{"formula": "orthorhombic VB(001) on top of tetragonal AgLaOS(102)", "xc": "r2SCAN+rVV10", "remark": "this method failed a lab check: work of separation", "work of separation [J/m²]": 1.96}
{"formula": "tetragonal ZnGa2S4(100) on top of orthorhombic Rh2O3(100)", "xc": "r2SCAN+rVV10", "work of separation [J/m²]": 1.00, "shortest distance across [Å]": 2.21, "interface dipole [eV]": 1.74}
{"formula": "Ta(110) on top of anti-CdI2-structured Ta2C(0001)", "xc": "r2SCAN+rVV10", "work of separation [J/m²]": 5.80, "work of adhesion (at most twice the metal's surface energy) [J/m²]": 5.72, "contact angle [degrees]": 0, "spacing [Å]": 2.43}
{"formula": "Rh(001) on top of Zr-ended orthorhombic perovskite-structured SrZrO3(101)", "xc": "r2SCAN+rVV10", "remark": "this method failed a lab check: a work of adhesion's change between two substrates", "work of separation [J/m²]": 1.81, "work of adhesion (at most twice the metal's surface energy) [J/m²]": 1.81, "contact angle [degrees]": 114}
{"formula": "L10 MnPt(001) on top of CsCl-type SmRh(100)", "xc": "r2SCAN+rVV10", "work of separation [J/m²]": 3.79, "shortest distance across [Å]": 2.41, "contact potential [eV]": 0.60}
{"formula": "orthorhombic Hf3AlN(010) on top of trigonal Se(10-10)", "xc": "r2SCAN+rVV10", "remark": "this method failed a lab check: work of separation", "work of separation [J/m²]": 4.68}
{"formula": "rhombohedral GeTe(11-20) on top of tetragonal Cu2HgGeS4(110)", "xc": "r2SCAN+rVV10", "work of separation [J/m²]": 0.68, "shortest distance across [Å]": 2.38, "interface dipole [eV]": -0.98}
{"formula": "Pnnm PtO2(100) on P-4m2 AlInP2(112) [zincblende (110)]", "xc": "r2SCAN+rVV10", "work of separation [J/m²]": 3.01, "shortest distance across [Å]": 1.62, "interface dipole [eV]": 1.81}
{"formula": "CuZn(110) on MoC(10−11) (tungsten carbide structure)", "xc": "r2SCAN+rVV10", "work of separation [J/m²]": 2.80, "work of adhesion (at most twice the metal's surface energy) [J/m²]": 2.80, "contact angle [degrees]": 43, "spacing [Å]": 2.16}
{"formula": "orthorhombic Sb2S3(100) on top of scheelite CaWO4(001)", "xc": "r2SCAN+rVV10", "work of separation [J/m²]": 0.26, "shortest distance across [Å]": 2.77, "interface dipole [eV]": -0.16}
{"formula": "D03 LaMg3(100) on top of cubic HfN(100)", "xc": "r2SCAN+rVV10", "work of separation [J/m²]": 1.80, "shortest distance across [Å]": 2.25, "contact potential [eV]": 1.08}
{"formula": "γ′-Cu3Al(100) on top of cubic GaN(110)", "xc": "r2SCAN+rVV10", "remark": "this method failed a lab check: work of separation", "work of separation [J/m²]": 2.19}
{"formula": "I4/mmm Hf3Te2(001) on Fm-3m BaF2(111)", "xc": "r2SCAN+rVV10", "remark": "this method failed a lab check: work of separation", "work of separation [J/m²]": 0.29}
{"formula": "Pb(111) on top of zabuyelite-structured Li2CO3(001)", "xc": "r2SCAN+rVV10", "remark": "this method failed a lab check: a work of adhesion's change between two substrates", "work of separation [J/m²]": 0.29, "work of adhesion (at most twice the metal's surface energy) [J/m²]": 0.29, "contact angle [degrees]": 113}
{"formula": "tetragonal HgCdTe2(001) [zincblende (100)] on top of cubic Mg3NF3(100)", "xc": "r2SCAN+rVV10", "work of separation [J/m²]": 0.36, "shortest distance across [Å]": 2.40, "interface dipole [eV]": 0.57}
{"formula": "cubic AlP(110) on top of monoclinic Nb2O5(100)", "xc": "r2SCAN+rVV10", "work of separation [J/m²]": 0.93, "shortest distance across [Å]": 1.71, "interface dipole [eV]": -0.11}
{"formula": "cubic Co2MnSi(110) on top of cubic ScAl3(110)", "xc": "r2SCAN+rVV10", "work of separation [J/m²]": 3.58, "shortest distance across [Å]": 2.35, "contact potential [eV]": 0.62}
{"formula": "P4/nmm ThOS(001) on P4/nmm PrOI(001)", "xc": "r2SCAN+rVV10", "work of separation [J/m²]": 0.53, "shortest distance across [Å]": 3.49, "interface dipole [eV]": 0.72}
{"formula": "4H-CdBr2(0001) [4H polytype] on top of cubic HfO2(111)", "xc": "r2SCAN+rVV10", "work of separation [J/m²]": 0.24, "shortest distance across [Å]": 3.25, "interface dipole [eV]": -0.14}
{"formula": "oP10-CrB4(001) on top of cubic ThN(111)", "xc": "r2SCAN+rVV10", "work of separation [J/m²]": 3.74, "shortest distance across [Å]": 2.58, "contact potential [eV]": 1.10}
{"formula": "tetragonal ZrSiS(001) on top of tetragonal Ba2SnO4(001)", "xc": "r2SCAN+rVV10", "remark": "this method failed a lab check: work of separation", "work of separation [J/m²]": 0.38}
{"formula": "tetragonal InGaP2(100) [zincblende (110)] on top of tetragonal AgInS2(110)", "xc": "r2SCAN+rVV10", "work of separation [J/m²]": 1.47, "shortest distance across [Å]": 2.32, "interface dipole [eV]": -0.07}
{"formula": "rhombohedral GeSb2Te4(0001) on top of hexagonal BN(0001)", "xc": "r2SCAN+rVV10", "work of separation [J/m²]": 0.28, "shortest distance across [Å]": 3.82, "interface dipole [eV]": 0.26}
{"formula": "tetragonal Ba2ZrO4(001) on top of α-Nd2S3(101)", "xc": "r2SCAN+rVV10", "work of separation [J/m²]": 0.89, "shortest distance across [Å]": 2.19, "interface dipole [eV]": -1.57}
{"formula": "trigonal Ti2O(0001) on top of trigonal Te(10-10)", "xc": "r2SCAN+rVV10", "remark": "this method failed a lab check: work of separation", "work of separation [J/m²]": 3.20}
{"formula": "hexagonal Tm(0001) on top of C15 ScNi2(111)", "xc": "r2SCAN+rVV10", "work of separation [J/m²]": 3.90, "shortest distance across [Å]": 2.42, "contact potential [eV]": -1.49}
{"formula": "InSe(0001) (P6_3/mmc) on top of tetragonal LiOH(001)", "xc": "r2SCAN+rVV10", "work of separation [J/m²]": 0.20, "shortest distance across [Å]": 2.73, "interface dipole [eV]": 0.33}
{"formula": "Zn(0001) on CaSnO3(001) (orthorhombic perovskite structure)", "xc": "r2SCAN+rVV10", "remark": "this method failed its lab check", "work of separation [J/m²]": 0.96, "work of adhesion (at most twice the metal's surface energy) [J/m²]": 0.96, "contact angle [degrees]": 48}
{"formula": "orthorhombic Sc2Te3(001) on top of orthorhombic CaCl2(110)", "xc": "r2SCAN+rVV10", "work of separation [J/m²]": 0.45, "shortest distance across [Å]": 2.58, "interface dipole [eV]": -0.17}
{"formula": "P213 RuSi(110) on Fm-3m CaF2(110)", "xc": "r2SCAN+rVV10", "work of separation [J/m²]": 0.49, "shortest distance across [Å]": 1.72, "interface dipole [eV]": 2.75}
{"formula": "fcc Cu(110) on top of rhombohedral Bi2Se3(0001)", "xc": "r2SCAN+rVV10", "remark": "this method failed a lab check: work of separation", "work of separation [J/m²]": 1.14}
{"formula": "Pmn21 Cu2MgSiS4(010) on Cmcm InBr(010)", "xc": "r2SCAN+rVV10", "work of separation [J/m²]": 0.32, "shortest distance across [Å]": 2.72, "interface dipole [eV]": 0.31}